Within r2SCAN, Zr2BeBN in R-3m is found to have a density of 6.13 g/cm³, an energy above competing phases of -13 meV/atom, a cohesive energy of 6.43 eV/atom and a states at Fermi level of 0.12 per eV per atom. Within r2SCAN+U, Fe2CrTi2O8 in Pc is found to have a density of 4.79 g/cm³ and an energy above competing phases of 42 meV/atom. Li2PdH2 in I4/mmm was studied in r2SCAN, where its density equals 4.15 g/cm³, its energy above competing phases equals -26 meV/atom, its cohesive energy equals 2.85 eV/atom and its states at Fermi level equals 0.07 per eV per atom. Within r2SCAN, MgNi3O6 in Cmmm is found to have a density of 5.41 g/cm³, an energy above competing phases of 37 meV/atom and a cohesive energy of 4.66 eV/atom. Ba2SnSbO6 in Fm-3m was studied in r2SCAN+rVV10, where its density equals 6.97 g/cm³, its energy above competing phases equals 42 meV/atom, its cohesive energy equals 5.18 eV/atom and its states at Fermi level equals 0.08 per eV per atom. Within r2SCAN, K13Na2Te in P-3m1 is found to have a density of 1.00 g/cm³ and a cohesive energy of 1.15 eV/atom. Ag6NiGe2O6 in P-31m was studied in r2SCAN, where its density equals 8.08 g/cm³, its energy above competing phases equals -17 meV/atom, its cohesive energy equals 4.07 eV/atom and its states at Fermi level equals 0.06 per eV per atom. La3Se4 in I-43d was studied in r2SCAN, where its density equals 6.45 g/cm³, its energy above competing phases equals 18 meV/atom, its cohesive energy equals 5.43 eV/atom and its states at Fermi level equals 0.97 per eV per atom. Within r2SCAN+U+rVV10, trirutile Ta2VO6 is found to have a density of 8.15 g/cm³ and an energy above competing phases of -59 meV/atom. Within r2SCAN+rVV10, NaAlSn4Ge in P1 is found to have a density of 4.81 g/cm³, an energy above competing phases of 48 meV/atom and a cohesive energy of 3.32 eV/atom. Within r2SCAN, TaWC2 in P-6m2 is found to have a density of 14.77 g/cm³, an energy above competing phases of 221 meV/atom, a cohesive energy of 8.00 eV/atom and a states at Fermi level of 0.43 per eV per atom. Within r2SCAN+rVV10, NaVO3 (sodium vanadium trioxide) in Cc is found to have a density of 3.78 g/cm³, an energy above competing phases of 37 meV/atom and a cohesive energy of 5.41 eV/atom. Experimentally, NaVO3 (β, metamunirite, Pnma) has a density of 2.877 g/cm³ (synthetic, specific gravity). SiSF8 in P1 was studied in r2SCAN+rVV10, where its density equals 2.65 g/cm³ and its cohesive energy equals 4.01 eV/atom. Within r2SCAN, TlIO3 (thallium iodate) in R3m is found to have a density of 6.79 g/cm³, an energy above competing phases of -8 meV/atom and a cohesive energy of 2.93 eV/atom. In the lab, TlIO3 (R3m) shows a density of 6.8 g/cm³ (trigonal). Hf2ReAl in Fm-3m was studied in r2SCAN, where its density equals 13.14 g/cm³, its energy above competing phases equals 74 meV/atom, its cohesive energy equals 6.37 eV/atom and its states at Fermi level equals 0.33 per eV per atom. Within r2SCAN+rVV10, CaPt2B in P6222 is found to have a density of 11.39 g/cm³, an energy above competing phases of -3 meV/atom, a cohesive energy of 6.04 eV/atom and a states at Fermi level of 0.41 per eV per atom. AsP in R3m was studied in r2SCAN+rVV10, where its density equals 3.24 g/cm³, its energy above competing phases equals 100 meV/atom and its cohesive energy equals 3.20 eV/atom. Within r2SCAN, Cu2MgCr4S8 in R-3m is found to have a density of 4.06 g/cm³, an energy above competing phases of 19 meV/atom and a cohesive energy of 4.11 eV/atom. Within r2SCAN, Ti16Co13 in I-43m is found to have a density of 6.47 g/cm³, an energy above competing phases of 215 meV/atom, a cohesive energy of 4.85 eV/atom and a states at Fermi level of 0.90 per eV per atom. Be2GeS4 in I-42m was studied in r2SCAN, where its density equals 2.95 g/cm³, its energy above competing phases equals 37 meV/atom and its cohesive energy equals 4.16 eV/atom. Within r2SCAN, BaMgGe in P4/nmm is found to have a density of 4.48 g/cm³, an energy above competing phases of -100 meV/atom and a states at Fermi level of 0.08 per eV per atom. When it is measured, the density is 4.56 g/cm³ (anti-PbFCl type, from cell volume, X-ray). CoNi3Be4 in Im-3m was studied in r2SCAN, where its density equals 6.56 g/cm³, its cohesive energy equals 4.65 eV/atom and its states at Fermi level equals 0.147 per eV per atom. Within r2SCAN+rVV10, PbSn3Te4 in Pm-3m is found to have a density of 6.88 g/cm³, an energy above competing phases of 5 meV/atom and a cohesive energy of 3.27 eV/atom. In2TiSe5 in C2/m was studied in r2SCAN, where its density equals 5.33 g/cm³, its energy above competing phases equals 78 meV/atom and its cohesive energy equals 3.61 eV/atom. Within r2SCAN+rVV10, PbPtO2 in Imma is found to have a density of 11.91 g/cm³, an energy above competing phases of 12 meV/atom and a cohesive energy of 4.66 eV/atom. Within r2SCAN+rVV10, Sr4Bi3I in Im-3m is found to have a density of 6.55 g/cm³, a cohesive energy of 3.22 eV/atom and a states at Fermi level of 0.422 per eV per atom. Within r2SCAN+U, Mg2Ni3O8 in P63mc is found to have a density of 4.64 g/cm³. Within r2SCAN, La2Dy3Ge4 in P21/c is found to have a density of 7.54 g/cm³, an energy above competing phases of -23 meV/atom and a states at Fermi level of 0.49 per eV per atom. Within r2SCAN, KHf2Zr4As3Te6 in Cm is found to have a density of 5.98 g/cm³, an energy above competing phases of -19 meV/atom, a cohesive energy of 4.87 eV/atom and a states at Fermi level of 0.36 per eV per atom. La2Rh3CuGe4 in P-4m2 was studied in r2SCAN, where its density equals 8.40 g/cm³, its energy above competing phases equals 36 meV/atom, its cohesive energy equals 5.19 eV/atom and its states at Fermi level equals 0.59 per eV per atom. Tl2AlGe4BO12 in I-4 was studied in r2SCAN, where its density equals 5.14 g/cm³ and its cohesive energy equals 5.12 eV/atom. PbTi2GeO6 in R3 was studied in r2SCAN, where its density equals 5.30 g/cm³, its energy above competing phases equals 39 meV/atom and its cohesive energy equals 5.82 eV/atom.